First-principles data

Ta3Ru [Fm-3m] | OFR2 | V/N 16.4 A^3/atom
Zn3PdAg [C2/c] | r²SCAN-L | V/N 15.1 A^3/atom
B2PAs [I-42d], +1.6% biaxial strain in the (100) plane | r2SCAN meta-GGA | V/N 12.9 A^3/atom
Mg3PBr3 [Pm] | vdW-DF2 | V/N 31.0 A^3/atom
YAg2Si2 [I4/mmm] | DFT-LDA | V/N 17.4 A^3/atom
In4PAsSb2 [R3m], at 2 GPa | HSE06 hybrid DFT | V/N 29.9 A^3/atom
Zr2InZn6 [P6/mmm] | r2SCAN meta-GGA | V/N 17.3 A^3/atom
Nb2MoZn [P4/mmm], -0.75% uniaxial strain along [110] | optB88-vdW | V/N 16.7 A^3/atom